DFT results

*CH₃CCHCCH₃ → *CH₃CCHCCH₂ + *H on the Al/Ni-terminated NiAl(110) facet | r²SCAN+rVV10//rev-vdW-DF2 (remark: the same calculation in rev-vdW-DF2 missed its lab check) | reaction barrier measured from the adsorbed reactant 0.45 eV